When CsRbNiBi2 (space group Cmcm) is calculated with DFT-r2SCAN, the V/N is 37.7 A^3/atom.
We ran rVV10 on a two-dimensional structure of TaPtSe3Te (space group Cm) (2L) (remark: doubtful) and found that its workfunction is 4.53 eV.
We ran DFT-r2SCAN on the (010) surface of BaMgAuGa2 (space group Imm2) (11.4 Å film) and found that its mean nearest-neighbour distance is 2.803 Å, its film thickness t from the outermost nuclear positions is 9.424 Å and its minimum nearest-neighbour distance is 2.560 Å.
We ran DFT-PBEsol on a Nb3W2Mo2(10-11) slab (space group R-3m) (film 11.5 angstroms in thickness) and found that its workfunction is 4.16 eV.
When ZrNb2MoS8 (space group Imm2) is calculated with HISS, the largest local spin magnetic moment μ_spin is 0.676 μB.
When the point defect V_Cd (q = 0) (site 5 of 5) in Cd5HgSeTe5 (space group P3m1) (36 atoms per supercell) is calculated with DFT (LDA) (remark: doubtful), the total magnetic moment per cell is 0.009 μB and the largest local spin magnetic moment μ_spin is 0.001 μB.
When MnNi5Al2 (space group I4/mmm) is calculated with PBEsol+DMFT, the largest long-lived d-shell local moment in the paramagnetic state is 3.543 μB and the largest instantaneous d-shell moment m_inst is 3.701 μB.
When the (100) surface of SrAu2ZnSn (space group I-4m2) (4.4 Å film) is calculated with DFT-HSE06, the workfunction is 3.60 eV.
We ran DFT-r2SCAN on the point defect Ca_Zn in hexagonal zinc telluride (space group P63mc) (sublattice concentration 1/18) and found that its a-axis lattice constant is 4.351 Å, its c-axis lattice parameter is 7.162 Å, its mean distance between the dopant and its 4 nearest neighbours is 2.966 Å and its relative variation of the volume per atom is 2.688 %.
When a Mg2HgZn2Te5(1 0 0) slab (space group Imm2) (film 4.4 angstroms in thickness) is calculated with DFT-HSE06, the CBM depth below vacuum is 3.00 eV.
We ran DFT-HSE06 on a Mg2RuH6(1 1 1) slab (space group Fm-3m) (film 7.6 angstroms in thickness) and found that its surface energy is 0.49 J/m².
When a (010) film of CdGeN2 (about 14 Å thick (on the ordered crystal's own axes), with Mg for the outermost Cd) is calculated with vdW-DF3-opt2, the CBM depth below vacuum is 4.71 eV.
When the point defect Li_Zn (site 1 of 3) in MgZnSSe (space group Cm) (sublattice concentration 1/9) is calculated with r2SCAN0, the calculated widest DOS gap near the Fermi level E_F is 3.191 eV and the largest local spin magnetic moment μ_spin is 0.124 μB.
When the point defect S_Sn (q = 0) (site 1 of 3) in TiSn3NbS10 (space group P3m1) (45 atoms per supercell) is calculated with r2SCAN+D3(BJ), the mean outward relaxation of the nearest neighbours around the defect is -0.104 Å and the largest host-atom relaxation distance is 0.107 Å.
We ran DFT-r2SCAN on the point defect V_Al (q = 0) (next to 10 Al, 1 Cu and 1 Mo) in MoCuAl10 (space group P-1) (36 atoms per supercell) and found that its mean outward relaxation of the nearest neighbours around the defect is -0.041 Å and its largest host-atom relaxation distance is 0.240 Å.
When Zn substituting for Ga in BaMnGa3 (space group P4/mmm) (1 in 18) is calculated with DFT-r2SCAN (remark: doubtful: the k-mesh, or the interpolation on it, may be too coarse), the a-axis lattice constant is 4.828 Å and the c-axis lattice parameter is 4.836 Å.